First-principles data

AuBS₂ (space group No. 15) by r²SCAN+rVV10 -> mean Bader charge (Au) 0.17 e, mean Bader charge (B) 1.65 e, mean Bader charge (S) -0.91 e
LiMn3Cl8 (space group C2/m) by r²SCAN+U+rVV10 -> mean Bader charge (Li) 0.91 e, mean Bader charge (Mn) 1.50 e, mean Bader charge (Cl) -0.68 e
Rb2UOs3O12 (space group C2) by r²SCAN -> mean Bader charge (Rb) 0.92 e, mean Bader charge (U) 2.98 e, mean Bader charge (Os) 2.50 e, mean Bader charge (O) -1.03 e
Na₂NiBr₄ (space group No. 65) by r²SCAN+U+rVV10 -> mean Bader charge (Na) 0.87 e, mean Bader charge (Ni) 1.04 e, mean Bader charge (Br) -0.69 e
MgGa₂S₄ (space group No. 166) by r²SCAN+rVV10 -> mean Bader charge (Mg) 1.70 e, mean Bader charge (Ga) 1.31 e, mean Bader charge (S) -1.08 e
Sc₃ZrRh₄ (space group No. 166) by r²SCAN -> mean Bader charge (Sc) 1.58 e, mean Bader charge (Zr) 1.63 e, mean Bader charge (Rh) -1.59 e
La₇GaCl₁₂ (space group No. 148) by r²SCAN+rVV10 -> mean Bader charge (La) 1.61 e, mean Bader charge (Ga) -1.94 e, mean Bader charge (Cl) -0.78 e
TlSr2SbO6 (space group P21/c) by r²SCAN -> mean Bader charge (Tl) 1.64 e, mean Bader charge (Sr) 1.63 e, mean Bader charge (Sb) 3.02 e, mean Bader charge (O) -1.32 e
HgNp₂I₆ (space group No. 162) by r²SCAN+rVV10 -> mean Bader charge (Hg) -0.03 e, mean Bader charge (Np) 1.82 e, mean Bader charge (I) -0.60 e
UWC₂ (space group No. 62) by r²SCAN -> mean Bader charge (U) 1.89 e, mean Bader charge (W) 1.39 e, mean Bader charge (C) -1.64 e
Y3BiS6 (space group R-3) by r²SCAN+rVV10 -> mean Bader charge (Y) 2.05 e, mean Bader charge (Bi) 1.44 e, mean Bader charge (S) -1.27 e
Ag12SnTe7 (space group R-3) by r²SCAN+rVV10 -> mean Bader charge (Ag) 0.14 e, mean Bader charge (Sn) 0.73 e, mean Bader charge (Te) -0.35 e